Q: What does PBEsol ΔSCF on r2SCAN+rVV10 geometries give for an S atom (bonded to 3 O and C) of intact adsorbed MeSO3H on bare Cu(111) (coverage 1.14 per nm²) (remark: not checked against measurements)?
A: The core-level S 2p3/2 binding-energy shift (relative to S bonded to 3 O and C in gaseous MeSO3H, after adding the adsorbate-free surface's work function) is -1.48 eV.

Task: estimate the optB88-vdW//rev-vdW-DF2 result for the reaction CH3* → CH2* + H* on Si-terminated C54-TiSi2(111) (remark: not checked against measurements).
Answer: reaction energy for separately adsorbed reactants and products 0.35 eV

Task: estimate the r2SCAN on HSE06 geometries result for a defect pair of an interstitial manganese atom and a substitutional boron atom in diamond cubic Si (charge 0, spin 2, about Cs symmetry, nucleus: Si with 4 Si at 2.36 to 2.41 Å and 1 Mn at 2.76 Å, 2.76 Å from the atom with the most spin) (remark: the isotropic part lacks core polarization).
Answer: ²⁹Si isotropic hyperfine coupling constant -5.58 MHz and silicon-29 dipolar hyperfine coupling constant (A∥ − A_iso)/2 -1.68 MHz

Q: What does rev-vdW-DF2//r2SCAN+rVV10 give for the reaction [C2H3O2]* + Ru(chd)(CO)3 → [C2H3O2]Ru(chd)(CO)2* + CO (Ru(chd)(CO)3 = tricarbonyl(1,3-cyclohexadiene)ruthenium) at a full inhibitor layer of acetic acid (bound by AcOH → C2H3O2* + ½ H2; 7.6 per nm²) on Ru(0001) (clean surface) (surface cell area 1.57 nm²) (remark: not checked against measurements)?
A: The final-state energy with products adsorbed, relative to reactants at infinite separation is 1.41 eV and the net reaction energy with reactants and products at infinite separation is 1.54 eV.

Q: What does PBEsol on r2SCAN geometries give for substitutional Al on the Ni site in amorphous Zr61Ni39 (mean of the per-site values) (remark: not checked against measurements; a learned potential made the glass; only 2 sites gave a value; sites were chosen for an easy hop of the host's atom)?
A: The jump barrier into an adjacent nickel vacancy is 0.17 eV.

Task: estimate the r2SCAN result for a defect pair of an interstitial hydrogen atom and an interstitial hydrogen atom in hafnium oxide (HfO2) (Pca21, orthorhombic) (charge 0, C1 symmetry, local vibrational mode: the highest of 4, mainly a stretch of H-H).
Answer: fraction of the mode's kinetic energy on the other of the two defect H atoms 0.52 and fraction of the mode's kinetic energy on one of the two H atoms of the defect 0.48

Task: estimate the scalar-relativistic r2SCAN result for a neutral S atom interacting with a neutral Sc atom in vacuum (lowest electronic state identified).
Answer: E_HOMO at R = 1 Å -2.67 eV, E_HOMO at R = 1.1 Å -2.95 eV, E_HOMO at R = 1.2 Å -2.95 eV, E_HOMO at R = 1.3 Å -3.40 eV, E_HOMO at R = 1.4 Å -3.59 eV and E_HOMO at R = 1.5 Å -3.65 eV

Task: estimate the r2SCAN+rVV10//rev-vdW-DF2 result for the reaction Ni(iPr-amd)2* + H* → Ni(iPr-amd)* + HiPr-amd* on Ni/Si-terminated NiSi(111) (HiPr-amd: N,N'-diisopropylacetamidine, iPr-amd: N,N'-diisopropylacetamidinate) (remark: this method puts whole depositions too far uphill).
Answer: reaction energy for separately adsorbed reactants and products -2.43 eV

Q: What does PBEsol give for the asymmetric 35.4° grain boundary (1 -4 1)/(-11 -4 5) (Σ27) in bcc Mo (remark: not checked against measurements)?
A: The grain boundary formation energy is 2.12 J/m^2.

Q: What does r2SCAN-D4/SMD//B3LYP-D4 give for the aqueous cleavage of the Si-N bond of Si(NH2)3-NH2 (a cluster model of silicon nitride) by water (helped by acetic acid) (3 additional explicit water molecules, 1 M etchant, associative mechanism) (remark: this method missed its lab check)?
A: The Gibbs free energy of the reactant complex relative to the separated reactants at 25 °C is -10.4 kJ mol⁻¹, the Gibbs energy of activation Δ‡G for TS1 measured from the isolated reactants (formation of the Si-O bond, 25 °C) is 13.6 kJ mol⁻¹, the free energy of intermediate 1 (adduct) at 25 °C with respect to the separated reactants is -19.9 kJ mol⁻¹, the relative free energy at 25 °C of the adduct formed as the second intermediate, with the sum of the isolated reactants set to zero is -23.8 kJ mol⁻¹, the Gibbs free energy of the third intermediate (adduct) relative to the separated reactants at 25 °C is -28.6 kJ mol⁻¹ and the Gibbs free energy of TS3 (H transfer) relative to the separated reactants at 25 °C is -24.5 kJ mol⁻¹.

Task: estimate the r2SCAN result for K solute atom in the Σ9 (221)/[1-10] symmetric tilt GB of face-centred cubic Au (Au substitutional site, 2.5 Å off the boundary plane, 1 solute/0.77 nm²) (remark: this method missed its lab check).
Answer: dopant or impurity segregation energy, bulk Au substitutional site as zero (negative if trapped) -0.53 eV

Q: What does ωB97M-V//PBE0-D3(BJ) give for the gas-phase reaction AlH2Cl → AlHCl + H (remark: not checked against measurements)?
A: The BDE at 298 K is 356.1 kJ mol⁻¹, the Δ_rG (298 K, 1 bar) is 320 kJ mol⁻¹, the Δ_rG (500 K, 1 bar) is 296 kJ mol⁻¹ and the Δ_rG (700 K, 1 bar) is 270 kJ mol⁻¹.